Crystal, Symmetry, System, Method, Remark, Result
Ga3N2As, R3, at 4.5 GPa, DFT-r2SCAN, -, relative volume variation -3.404 %
GdCuSTe, #166, uniaxial strain ε = +1% along [0001], DFT-PBEsol, -, lattice parameter along the a axis 4.364 Å; c-axis length 33.68 Å; mass per unit volume 6.824 g cm⁻³; ⟨dNN⟩ 2.645 Å; shortest S nearest-neighbour distance 2.657 Å; longest center-to-vertex distance in the S coordination polyhedron 2.839 Å
YV2O6, P-31m, -, DFT (LDA), doubtful: it includes the strain energy of another functional's geometry, formation energy per atom -3.05 eV/atom
PbCuSbTe3, #11, -, DFT-HSE06, -, calculated Eg 0.48 eV
Sb2Al2NAs3, #115, -, LAK, -, density of states within about 0.2 eV of the Fermi energy 0.421 states/eV per atom
cubic strontium stannate, -, under biaxial strain of +1.5% in the (111) plane, BLYP+D3(BJ), doubtful: the gap is so narrow that the bands may be inverted, electron band mass 0.12 m_e
TiMoAs2, #26, -, DFT-HSE06, doubtful: it includes the strain energy of another functional's geometry, formation energy per atom -0.70 eV/atom
Ru2AgCu5, #156, -, DFT-r2SCAN, -, reflectivity at 589 nm 67.60 %; refractive index at 589 nm 2.462; Im(ñ) at 589 nm 4.291; refractive index at 193 nm 1.061; Im(ñ) at 193 nm 1.957
Fe4STe3, #99, -, rev-vdW-DF2, -, magnetization M 0.54 μB/atom
Y2RuZnC, P4/mmm, -, optPBE-vdW, -, mean atomic volume 19.2 Å3/atom
TlNbOBr4, C2, +0.8% biaxial strain in the (010) plane, rev-vdW-DF2, "doubtful: the k-points may have missed a band edge, or a crossing of bands", electron band mass 0.84 m_e
Y2SiWO8, I-4, -, DFT-PBEsol, -, formation energy per atom -3.07 eV/atom